First-principles data

Formula	Space group	Theory	u_rms(Mo) along a at 298 K [angstrom]	b-axis RMS displacement of Mo at 298 K [angstrom]	298 K rms displacement ⟨u_c²⟩^(1/2) of molybdenum atoms [angstrom]	u_rms(O) along a at 298 K [angstrom]	b-axis RMS displacement of O at 298 K [angstrom]	298 K rms displacement ⟨u_c²⟩^(1/2) of oxygen atoms [angstrom]
monoclinic barium titanium molybdenum oxide Ba3Ti2MoO9	C2/m	r2SCAN+U	0.051	0.053	0.051	0.078	0.077	0.077